DFT results

1. Ti2TcFe (space group Fm-3m): DFT-r2SCAN largest atomic moment 1.39 μB, magnetisation 0.10 T, size of the spin polarisation at Fermi level 40 %, lead of parallel spins over the best other order 54 meV per magnetic atom
2. Bi$_4$KPtRh$_3$Sr (space group P-1): r2SCAN+rVV10 volume 24 Å³/atom
3. Hg2GeSiAs4 (space group I-4): r2SCAN+rVV10 density 6.81 g/cm³, energy above competing phases 43 meV/atom, cohesive energy 2.84 eV/atom, states at Fermi level 0.00 per eV per atom
4. H$_6$MoO$_6$Y$_6$ (space group R-3): DFT-HSE06 calculated band gap 1.2 eV
5. Mg2Pd6B (space group Fm-3m): DFT-r2SCAN shear modulus 56 GPa, Young's modulus 149 GPa
6. (11-24) PrPtSb surface (space group P6$_3$mc): DFT-r2SCAN surface energy 1.0 J/m2
7. zinc diazide (space group C2): G0W0 from r2SCAN calculated band gap by G0W0 6.51 eV
8. barium nickel trioxide (space group P6$_3$/mmc): DFT-r2SCAN energy of formation -1.8 eV/atom